Simulation summary

Ga2FeSe4 (space group P-3m1); r2SCAN+rVV10; bulk modulus B0 38 GPa
ZrCu2Se3 (space group C2/m); r2SCAN+rVV10; bulk modulus B0 57 GPa
La4P3S (space group Cmmm); DFT (r2SCAN); bulk modulus B0 79 GPa
α-quartz SiO2 (space group P3221); DFT (r2SCAN); bulk modulus B0 38 GPa; vs lab value: bulk modulus = 36.5 GPa (quartz)